Calculated properties

α-aluminum(III) oxide in R3̄c, Zn_Al-V_O, q = +2, S = 1/2, approximately C1 symmetry by DD-PBE0 on HSE06 geometries -> net unpaired spin on all aluminum atoms combined -0.02 electrons, net unpaired spin on all oxygen atoms combined 0.90 electrons, net unpaired spin on all zinc atoms combined 0.12 electrons
anatase TiO2 in I41/amd, Al on Ti's site next to interstitial H, charge +1, spin 1/2, about Cs symmetry by PBEsol on HSE06 geometries (remark: a lower, rearranged state exists) -> net unpaired spin on all aluminum atoms combined -0.01 electrons, net unpaired spin on all hydrogen atoms combined 0.00 electrons, net unpaired spin on all oxygen atoms combined 1.05 electrons, net unpaired spin on all titanium atoms combined -0.04 electrons
2H-aluminium nitride, W_Al defect, Q = +2, S = 1/2, point group ~Cs by r²SCAN on HSE06 geometries -> net unpaired spin on all aluminum atoms combined 0.09 electrons, net unpaired spin on all nitrogen atoms combined 0.22 electrons, net unpaired spin on all tungsten atoms combined 0.69 electrons
diamond (carbon), Al_C-V_C, Q = 0, S = 1/2, point group ~Cs by r²SCAN on HSE06 geometries -> net unpaired spin on all aluminum atoms combined 0.02 electrons, net unpaired spin on all carbon atoms combined 0.98 electrons
α-quartz germanium(IV) oxide, Al_Ge-V_O, q = 0, S = 1/2, approximately C1 symmetry by r²SCAN on HSE06 geometries -> net unpaired spin on all aluminum atoms combined 0.00 electrons, net unpaired spin on all germanium atoms combined 0.63 electrons, net unpaired spin on all oxygen atoms combined 0.37 electrons
alpha-quartz silicon(IV) oxide, Al_Si-Zr_Si, q = 0, S = 1/2, approximately C1 symmetry by DD-PBE0 on HSE06 geometries (remark: HSE06, which gave the structure, may spread the hole too far) -> net unpaired spin on all aluminum atoms combined -0.01 electrons, net unpaired spin on all oxygen atoms combined 1.02 electrons, net unpaired spin on all silicon atoms combined 0.00 electrons, net unpaired spin on all zirconium atoms combined 0.00 electrons
β-trisilicon tetranitride in P6₃/m, Al_Si-Al_Si, Q = -1, S = 1/2, point group ~Cs by DFT-HSE06 -> net unpaired spin on all aluminum atoms combined 0.00 electrons, net unpaired spin on all nitrogen atoms combined 1.00 electrons, net unpaired spin on all silicon atoms combined 0.01 electrons
β-gallium sesquioxide, Al_Ga-Li_Ga, S = 3/2 center of charge +1 and roughly C1 symmetry, on one Ga site coordinated by 4 O at 1.84 Å on average and another by 6 O at 2.00 Å on average by r²SCAN on HSE06 geometries (remark: the ground state is unsure) -> net unpaired spin on all aluminum atoms combined -0.01 electrons, net unpaired spin on all gallium atoms combined -0.06 electrons, net unpaired spin on all lithium atoms combined -0.01 electrons, net unpaired spin on all oxygen atoms combined 3.07 electrons